Computed values

Calculations on an O atom (bonded to 3 In at 2.04 to 2.09 Å) in amorphous In-Ga mixed oxide with a molar In-to-Ga ratio of 2:1 (defect-free quenched configuration #8) with HSE06 on r²SCAN geometries (remark: such values missed their lab check; a learned potential made the glass) yield a ¹⁷O quadrupolar coupling constant C_Q of 5.57 MHz.